First-principles data

| compound | space group | system | experiment | functional | calculated band gap [eV] |
|---|---|---|---|---|---|
| ScInBiO2 | I4mm | +2.4% biaxial (001) strain at constant perpendicular cell length | - | HSE | 0.00 |
| Rb2SiH6 | Fm-3m | - | - | B3LYP | 3.80 |
| SnPt2Se6 | R-3 | - | - | r²SCAN+D3(BJ) | 0.60 |
| InPbSb2 | R-3m | - | - | OFR2 | 0.00 |
| Al2WO6 | P-31m | pressure: 10 GPa | - | B3PW91 | 4.22 |
| NbAg4 | I4/m | -1% biaxial strain in the (001) plane | - | LAK | 0.00 |
| ordered CaBr0.5Cl3.5 | P1 | - | - | HSE | 3.52 |
| AlBN2 | P-4m2 | pressure: 5 GPa | - | B1WC | 4.30 |
| hexagonal Ga2S3 | - | biaxial ε∥ = +1%, (11-20) plane | unstrained Ga2S3 (α): band gap = 3.42 eV (77 K, transmission and reflectivity) | HSE | 2.91 |
| BN | Fmm2 | shear strain of +3% between the [100] and [010] directions | unstrained BN (phase not stated): band gap = 6.4 eV (300 K, indirect) | LDA (VWN) | 3.26 |
| TiGeO4 | Cmmm | pressure: 5 GPa | - | TPSSh | 2.32 |
| LaC3O6H3 | R3m | - | - | HSE | 6.12 |
| MgZnCdO3 | P1 | - | - | r²SCAN+D4 | 1.40 |
| Ta3W6NbMo2 | Immm | - | - | PBEsol+DMFT | 0.00 |
| PbZn3S2Se2 | Pm | with the lattice vectors of HgZn3S2Se2 | - | HSE | 1.39 |
| TiRhPtAl | I-4m2 | with the lattice vectors of TiCoPtAl | - | GGA-PBEsol | 0.00 |